Simulation summary

| Formula | Theory | Remark | Dissociation energy at 0 K [eV] |
|---|---|---|---|
| gas-phase dissociation SnH3(NEt2)⁺ → SnH2(NEt2)⁺ + H | ωB97M-V//ωB97X-D3(BJ) | not checked against measurements | 2.22 |